DFT results

At the PBE0-D3(BJ) level, the gas-phase reaction NbCl5(NHMe2) → NbCl5 + HNMe2 (remark: not checked against measurements) shows a bond dissociation enthalpy at 298 K of 112.3 kJ mol⁻¹ and a reaction entropy ΔS$_{r}$ (298 K, 1 bar) of 172 J/(mol K).
According to PBE0-D3(BJ), the gas-phase reaction YCl3(NH3) → YCl3 + NH3 (remark: not checked against measurements) has a bond dissociation enthalpy at 298 K of 142.1 kJ mol⁻¹ and a reaction entropy ΔS$_{r}$ (298 K, 1 bar) of 130 J/(mol K).
At the PBE0-D3(BJ) level, the gas-phase reaction AlMeCl2 → AlCl2 + Me (remark: not checked against measurements) shows a bond dissociation enthalpy at 298 K of 336.8 kJ mol⁻¹ and a reaction entropy ΔS$_{r}$ (298 K, 1 bar) of 151 J/(mol K).
According to ωB97M(2)//PBE0-D3(BJ), the gas-phase reaction AlMeCl2(PH3) → AlMeCl2 + PH3 (remark: this method missed its lab check) has a bond dissociation enthalpy at 298 K of 57.9 kJ mol⁻¹.
According to r²SCAN-D4//PBE0-D3(BJ), the gas-phase reaction ScMe3 → ScMe2 + Me (remark: not checked against measurements) has a bond dissociation enthalpy at 298 K of 261.5 kJ mol⁻¹.
According to PBE0-D3(BJ), the gas-phase reaction MoCl3(NH2)2 → MoCl2(NH2)2 + Cl has a bond dissociation enthalpy at 298 K of 283.2 kJ mol⁻¹ and a reaction entropy ΔS$_{r}$ (298 K, 1 bar) of 157 J/(mol K).
At the CCSD(T)//PBE0-D3(BJ) level, the gas-phase reaction IF5 → IF4 + F (remark: not checked against measurements) shows a bond dissociation enthalpy at 298 K of 382.0 kJ mol⁻¹.
According to PBE0-D3(BJ), the gas-phase reaction TeHCl → TeH + Cl (remark: spin-orbit coupling is treated only roughly) has a bond dissociation enthalpy at 298 K of 249.0 kJ mol⁻¹ and a reaction entropy ΔS$_{r}$ (298 K, 1 bar) of 105 J/(mol K).